Computed values

formula & space group & system & functional & remark & result \\
\hline
AlW7 & Cmmm & - & PBEsol & - & density of states within about 0.2 eV of the Fermi level 0.463 states/eV per atom; shear modulus (Hill average) 133.8 GPa; Young's modulus (Hill average) 347.4 GPa; Poisson's ratio (Hill average) 0.298; longitudinal speed of sound in a polycrystal 5.154 km/s; transverse speed of sound in a polycrystal 2.763 km/s \\
NiPdTe4 & P2/m & - & PBE & - & density of states within about 0.2 eV of the Fermi level 0.487 states/eV per atom \\
KLaO6Ta2 & P4/mmm & - & r2SCAN & - & density of states within about 0.2 eV of the Fermi level 0.284 states/eV per atom \\
LaP5Y4 & R-3m & - & LDA & - & density of states within about 0.2 eV of the Fermi level 0.131 states/eV per atom \\
AsFeOsSb3 & Pm & -1.5% uniaxial deformation along [010] & PBE & doubtful & density of states within about 0.2 eV of the Fermi level 0.236 states/eV per atom \\
N4NbTa2V & P3m1 & 3 GPa & r²SCAN+rVV10 & - & density of states within about 0.2 eV of the Fermi level 0.303 states/eV per atom \\
LaZn2 & Imma & - & PBEsol & - & density of states within about 0.2 eV of the Fermi level 0.805 states/eV per atom \\
NiRu & P3m1 & - & PBE & - & density of states within about 0.2 eV of the Fermi level 1.364 states/eV per atom; Drude plasma energy (mean over directions) 5.448 eV; Drude plasma energy (in the basal plane) 5.883 eV; Drude plasma energy (along c) 4.454 eV; resistivity times mean free path, ρλ (mean over directions) 6.111 10⁻¹⁶ Ω m²; resistivity times mean free path, ρλ (in the basal plane) 5.387 10⁻¹⁶ Ω m² \\